| Crystal | Symmetry | Case | Method | Volume [Å³/atom] |
|---|---|---|---|---|
| Cs2FeCdC6N6 | Fm-3m, No. 225 | at 8 GPa | mBEEF | 17.4 |
| Pd6Ge2Si | P-6, No. 174 | - | DFT-LDA | 14.2 |
| ZnCdSe2 | Cmmm | - | vdW-DF3-opt2 | 26.8 |
| ZrV2O4 | Imma, No. 74 | - | MACE-MPA-0 (machine-learned potential) | 11.1 |
| NiSn4 | I4/mmm, No. 139 | ε_biax = -2.4% in the (001) plane | DFT (PBEsol) | 22.4 |
| KRbMg2Bi2 | P4mm, No. 99 | - | PET-OMat-S (machine-learned potential) | 36.1 |
| Ni2PdCu3P6 | R-3 | - | mBEEF | 13.8 |
| Cu5SnSb | P4/mmm | - | DFT-LDA | 14.9 |
| AuGaSe2 | P-4m2, No. 115 | - | HISS | 24.2 |
| SrLi2GeS2Se2 | C2 | - | r2SCAN meta-GGA | 22.7 |
| Ta8In | I4/mmm | - | r2SCAN meta-GGA | 18.4 |
| ordered Sn0.25Ge0.75 | Cm, No. 8 | - | DFT (PBEsol) | 25.8 |